First-principles data

compound  symmetry  system  method  remark  smallest-magnitude principal value of the ⁴⁷Ti hyperfine tensor [MHz]  ⁴⁷Ti principal hyperfine coupling constant (intermediate in magnitude) [MHz]  principal titanium-47 hyperfine parameter of greatest magnitude [MHz]  core contribution to A_iso(⁴⁷Ti) [MHz]
m-zirconia  -  Ti atom occupying a Zr lattice site adjacent to a Hf atom occupying a Zr lattice site, charge -1, spin 1/2, about C1 symmetry, nucleus: Ti with 7 O at 2.03 to 2.34 Å, part of the defect and with the most spin  HSE06 hybrid DFT  transition-metal guests' couplings missed their lab check; much of the isotropic part may be the PAW potential's error; the orbital term is left out, and may be large  14.0  39.6  76.4  61.5
rutile titanium dioxide  #136  Tc atom occupying a Ti lattice site, charge +1, spin 1, about C2 symmetry, nucleus: Ti with 6 O at 1.88 to 2.03 Å, 3.01 Å from the atom with the most spin, mean of 2 alike  HSE06 hybrid DFT  hardly checked against measurements for such a metal  -4.18  -4.68  -5.63  0.13
aluminum nitride  -  Ti atom occupying an Al lattice site adjacent to a Li atom occupying an Al lattice site, charge +1, spin 1, about C1 symmetry, nucleus: Ti with 4 N at 1.84 to 1.94 Å, part of the defect, 5.0 Å from the atom with the most spin  HSE06 hybrid DFT  transition-metal guests' couplings missed their lab check; the ground state is unsure  -0.15  -0.31  -0.32  0.03
β-Si3N4  P63/m  Si on N's site next to Ti on Si's site, charge 0, spin 1/2, on the N site with 3 Si at a mean 1.73 Å, about Cs symmetry, nucleus: Ti with 4 N at 2.15 to 2.52 Å and 1 Si at 2.32 Å, part of the defect and with the most spin  HSE06 hybrid DFT  transition-metal guests' couplings missed their lab check; much of the isotropic part may be the PAW potential's error; the orbital term is left out, and may be large  29.2  30.9  67.1  48.1
tetragonal strontium titanate  #140  Ag atom occupying a Ti lattice site, charge -1, spin 1, about C1 symmetry, nucleus: Ti with 6 O at 1.84 to 2.06 Å, 3.9 Å from the atom with the most spin, mean of 3 alike  HSE06 hybrid DFT  hardly checked against measurements for such a metal; some of the distortion may be the host's own  -4.62  -4.71  -7.53  0.52